Computed values

La2PdCuGe2 [P-6m2], +2.4% uniaxial strain along [1-100], other dimensions held by DFT (PBEsol) => lowest optical-branch frequency at the BZ center (negative for an imaginary mode) 20.49 cm^-1
In2S3 [C2/m], +1% biaxial strain in the (001) plane by DFT (PBEsol) => lowest optical-branch frequency at the BZ center (negative for an imaginary mode) 40.78 cm^-1
RbHS [P21/m] by DFT (PBEsol) (remark: doubtful: two programs disagree under PBEsol) => lowest optical-branch frequency at the BZ center (negative for an imaginary mode) 29.87 cm^-1
Pb3GeS3Se [Pmmm] by PET-OMAD-S (machine-learned potential) => lowest optical-branch frequency at the BZ center (negative for an imaginary mode) -128.0 cm^-1
Sc5C3N [P63mc], +4.5% shear strain between [0001] and [1-100] by MACE-MPA-0 (machine-learned potential) => lowest optical-branch frequency at the BZ center (negative for an imaginary mode) 57.50 cm^-1
V2Ir3 [I4/mmm] by DFT (r2SCAN) => lowest optical-branch frequency at the BZ center (negative for an imaginary mode) 69.42 cm^-1
HfPdCuSi2 [I-4m2] by DFT (PBEsol) => lowest optical-branch frequency at the BZ center (negative for an imaginary mode) 105.9 cm^-1
Sc2TiGa [P4/mmm] by SevenNet-l3i5 (machine-learned potential) => lowest optical-branch frequency at the BZ center (negative for an imaginary mode) 111.4 cm^-1
CsLiS [P4/nmm] by PET-OMAD-S (machine-learned potential) => lowest optical-branch frequency at the BZ center (negative for an imaginary mode) 62.65 cm^-1, orientation-averaged phonon thermal conductivity at 300 K 1.915 W/m-K, phonon thermal conductivity κph in the plane normal to c at 300 K 2.346 W/m-K, c-axis lattice thermal conductivity at 300 K 1.052 W/m-K, orientation-averaged phonon thermal conductivity at 300 K for isotopically pure material 1.925 W/m-K
Sc2Co3Ga [R-3m], at 5 GPa by DFT (r2SCAN) => lowest optical-branch frequency at the BZ center (negative for an imaginary mode) 100.2 cm^-1
LaZr3N4 [Pm-3m] by PET-OMAD-S (machine-learned potential) => lowest optical-branch frequency at the BZ center (negative for an imaginary mode) -39.72 cm^-1
Zn4SSe2Te [I-42m], -2% uniaxial strain along [001] by DFT (PBEsol) => lowest optical-branch frequency at the BZ center (negative for an imaginary mode) 66.11 cm^-1
CaAg2In [Fm-3m], at 1.5 GPa by DFT (r2SCAN) => lowest optical-branch frequency at the BZ center (negative for an imaginary mode) 72.42 cm^-1
ZrGeO4 [I41/a], +1.5% biaxial strain in the (001) plane, other dimensions held by DFT (PBEsol) => lowest optical-branch frequency at the BZ center (negative for an imaginary mode) 158.4 cm^-1
WNbCu3Al3 [P4mm] by DFT (PBEsol) => lowest optical-branch frequency at the BZ center (negative for an imaginary mode) 111.5 cm^-1, phonon resistivity ρph perpendicular to c at T = 300 K 46.19 μΩ cm, phonon contribution to the c-axis resistivity at 300 K 72.75 μΩ cm, electron-phonon coupling strength λ 0.565, 300 K electron mean free path 2.643 nm
CdSnSb2 [I-42d] by DFT (PBEsol) => lowest optical-branch frequency at the BZ center (negative for an imaginary mode) 31.20 cm^-1